First-principles data

a-InGaZnO4 (low density, 5.53 g/cc), Zn atom (bonded to 4 O; to 3 O without the defect; 2.18 Å from the defect) at an O vacancy (charge +2; the missing O was bonded to 1 Ga and 2 Zn; nearest metals Zn at 2.2 Å, Ga at 2.3 Å, Zn at 2.5 Å, Zn at 3.1 Å and Ga at 3.7 Å) / HSE06 on r²SCAN geometries (remark: such values missed their lab check; a learned potential made the glass) / zinc-67 quadrupolar coupling C_Q -29.7 MHz
amorphous In-Ga-Zn oxide (In:Ga:Zn = 2:1:3), Zn atom (bonded to 4 O; to 5 O without the defect; 3.13 Å from the defect) at an O vacancy holding one H (charge -1; as H on metal; the missing O was bonded to 1 In and 2 Zn; nearest metals Zn at 1.9 Å, Zn at 2.2 Å, In at 2.4 Å, In at 2.8 Å and Zn at 3.1 Å) / LAK on r²SCAN geometries (remark: such values missed their lab check; a learned potential made the glass; it may ionize in a larger cell; metals trap two of the electrons, and in HSE06 such forms are almost never as stable as charge +1) / zinc-67 quadrupolar coupling C_Q -20.0 MHz
amorphous In-Ga-Zn oxide (In:Ga:Zn = 3:1:1), Zn atom (bonded to 5 O; 2.87 Å from the defect) at interstitial H (charge +1; as a hydroxyl; nearest metals Zn at 2.4 Å, Zn at 2.4 Å, In at 2.6 Å, Zn at 2.8 Å and Zn at 2.9 Å) / LAK on r²SCAN geometries (remark: such values missed their lab check; a learned potential made the glass; the sign means little, as η is near 1) / zinc-67 quadrupolar coupling C_Q -26.1 MHz
amorphous oxide with a metal composition of In:Ga:Zn = 5:1:3, Zn atom (bonded to 5 O at 1.98 to 2.08 Å), quenched sample no. 4, free of defects / r2SCAN meta-GGA (remark: such values missed their lab check; a learned potential made the glass) / zinc-67 quadrupolar coupling C_Q 21.7 MHz / asymmetry parameter of the nuclear quadrupole interaction 0.53
amorphous Ga-Zn oxide (Ga:Zn = 1:1), Zn atom (bonded to 4 O; 3.88 Å from the defect) at interstitial H (charge +1; as a hydroxyl; nearest metals Ga at 2.4 Å, Ga at 2.4 Å, Ga at 2.9 Å, Ga at 3.1 Å and Ga at 3.7 Å) / r2SCAN meta-GGA (remark: such values missed their lab check; a learned potential made the glass) / zinc-67 quadrupolar coupling C_Q -29.9 MHz / asymmetry parameter of the nuclear quadrupole interaction 0.83
amorphous oxide with a metal composition of In:Ga:Zn = 5:1:6, Zn atom (bonded to 4 O at 1.94 to 2.00 Å), quenched sample no. 4, free of defects / HSE06 on r²SCAN geometries (remark: such values missed their lab check; a learned potential made the glass) / zinc-67 quadrupolar coupling C_Q 22.9 MHz
amorphous In-Zn mixed oxide with a molar In-to-Zn ratio of 1:3, Zn atom (bonded to 4 O; 3.24 Å from the defect) at an O vacancy (charge 0; the missing O was bonded to 2 In and 2 Zn; nearest metals In at 1.4 Å, Zn at 2.1 Å, In at 2.7 Å, Zn at 3.2 Å and Zn at 3.3 Å) / r2SCAN meta-GGA (remark: such values missed their lab check; a learned potential made the glass; includes a lasting rearrangement of the glass) / zinc-67 quadrupolar coupling C_Q 15.1 MHz / asymmetry parameter of the nuclear quadrupole interaction 0.43
amorphous oxide with a metal composition of In:Ga:Zn = 1:2:1, Zn atom (bonded to 4 O at 1.93 to 2.00 Å), quenched sample no. 4, free of defects / r²SCAN with semicore states (remark: such values missed their lab check; a learned potential made the glass) / zinc-67 quadrupolar coupling C_Q 29.2 MHz
amorphous In-Zn mixed oxide with a molar In-to-Zn ratio of 1:5, Zn atom (bonded to 4 O; 2.39 Å from the defect) at interstitial H (charge -1; as a hydroxyl; nearest metals Zn at 2.4 Å, Zn at 2.5 Å, In at 2.6 Å, Zn at 2.7 Å and In at 2.9 Å) / LAK on r²SCAN geometries (remark: such values missed their lab check; a learned potential made the glass; it may ionize in a larger cell; metals trap two of the electrons, and in HSE06 such forms are almost never as stable as charge +1) / zinc-67 quadrupolar coupling C_Q 15.7 MHz
amorphous oxide with a metal composition of In:Ga:Zn = 1:3:2, Zn atom (bonded to 4 O; 3.11 Å from the defect) at an O vacancy holding one H (charge -1; as H on metal; the missing O was bonded to 2 Ga and 1 Zn; nearest metals Zn at 1.2 Å, Ga at 1.8 Å, Ga at 2.2 Å, Zn at 3.1 Å and Zn at 3.6 Å) / LAK on r²SCAN geometries (remark: such values missed their lab check; a learned potential made the glass; metals trap two of the electrons, and in HSE06 such forms are almost never as stable as charge +1; includes a lasting rearrangement of the glass) / zinc-67 quadrupolar coupling C_Q 28.2 MHz
amorphous In-Ga-Zn oxide (In:Ga:Zn = 2:1:2), Zn atom (bonded to 4 O at 1.91 to 2.02 Å), defect-free, quenched sample 2 / r²SCAN with semicore states (remark: such values missed their lab check; a learned potential made the glass) / zinc-67 quadrupolar coupling C_Q 26.9 MHz
amorphous In-Zn mixed oxide with a molar In-to-Zn ratio of 1:2, Zn atom (bonded to 4 O; to 5 O without the defect; 3.31 Å from the defect) at an O vacancy holding one H (charge -1; as H on metal; the missing O was bonded to 2 In and 2 Zn; nearest metals Zn at 1.9 Å, Zn at 2.0 Å, In at 2.2 Å, In at 2.4 Å and Zn at 3.3 Å) / r2SCAN meta-GGA (remark: such values missed their lab check; a learned potential made the glass; it may ionize in a larger cell; metals trap two of the electrons, and in HSE06 such forms are almost never as stable as charge +1) / zinc-67 quadrupolar coupling C_Q -17.2 MHz / asymmetry parameter of the nuclear quadrupole interaction 0.31
amorphous oxide with a metal composition of In:Ga:Zn = 1:1:2, Zn atom (bonded to 4 O; 2.46 Å from the defect) at an O vacancy holding two H (charge +2; as one H on metal and a hydroxyl; the missing O was bonded to 2 In and 2 Zn; nearest metals In at 2.0 Å, Zn at 2.5 Å, In at 2.8 Å, Zn at 3.1 Å and Zn at 3.5 Å) / LAK on r²SCAN geometries (remark: such values missed their lab check; a learned potential made the glass; the sign means little, as η is near 1) / zinc-67 quadrupolar coupling C_Q 23.9 MHz
amorphous In-Ga-Zn oxide (In:Ga:Zn = 3:1:2), Zn atom (bonded to 4 O at 1.97 to 2.04 Å), defect-free, quenched sample 3 / LAK on r²SCAN geometries (remark: such values missed their lab check; a learned potential made the glass) / zinc-67 quadrupolar coupling C_Q 13.7 MHz
amorphous oxide with a metal composition of In:Ga:Zn = 10:1:1, Zn atom (bonded to 4 O at 1.89 to 1.98 Å), quenched sample no. 3, free of defects / r2SCAN meta-GGA (remark: such values missed their lab check; a learned potential made the glass) / zinc-67 quadrupolar coupling C_Q -15.8 MHz / asymmetry parameter of the nuclear quadrupole interaction 0.87
amorphous oxide with a metal composition of In:Ga:Zn = 2:1:1, Zn atom (bonded to 5 O; 3.48 Å from the defect) at an O vacancy holding one H (charge -1; as H on metal; the missing O was bonded to 1 In, 1 Ga and 1 Zn; nearest metals Zn at 1.9 Å, In at 2.2 Å, Ga at 2.4 Å, Ga at 3.0 Å and Ga at 3.4 Å) / HSE06 on r²SCAN geometries (remark: such values missed their lab check; a learned potential made the glass; metals trap two of the electrons, and in HSE06 such forms are almost never as stable as charge +1; includes a lasting rearrangement of the glass) / zinc-67 quadrupolar coupling C_Q -11.7 MHz